Calculated properties

TiFeOs2Al2 [Cmmm] | r2SCAN | mean energy of a set of vacancies: 1.58 eV
In4GeTe4 [P-3m1] | r²SCAN+rVV10 | volume: 34 Å³ per atom